crystal, symmetry, case, functional, remark, surface energy [J/m²]
ThMn₂Co₃, "P6/mmm, #191", (112̄2) surface plane, r2SCAN, -, 1.90
L12 VIr₃, -, (111) surface plane, r2SCAN, -, 2.75
CaZn2Ga, Pnma, (102) surface, r2SCAN, -, 1.00
YHf₃N₄, "P6₃/mmc, #194", (101̄1) surface plane, r2SCAN, -, 2.09
Gd₂Os, "Fm3̄m, #225", (110) surface plane, r2SCAN+rVV10, -, 1.37
MgHf₂N₃, "Pnma, #62", (203) surface plane, r2SCAN, -, 1.53
Ti₄TaV, "C2/m, #12", (311̄) surface plane, r2SCAN, -, 2.14
hexagonal Ni₂Si, -, "(112̄4) surface plane, no spin", r2SCAN, -, 2.00
MgB₂O₄, "P2₁/c, #14", (100) surface plane, r2SCAN, -, 1.03
Y₂AgZn₁₆, "R3m, #160", (011̄2) surface plane, r2SCAN, -, 1.27
Rb₂WSe₄, "Pnma, #62", (010) surface plane, r2SCAN+rVV10, -, 0.24
Rh4AlGe3, R3, (01-12) surface, r2SCAN, -, 1.43
Ti₂AgBe₂, "P4/mbm, #127", (210) surface plane, r2SCAN, -, 2.38
rhombohedral Ba₂BiSbO₆, -, "(112̄0) surface plane, another cut", r2SCAN, may be polar, 1.34
Ti₅GaSb₂, "I4/mcm, #140", (411) surface plane, r2SCAN, -, 1.71
Mg₂Ir₅SiB₂, "P4/mbm, #127", (210) surface plane, r2SCAN, -, 2.34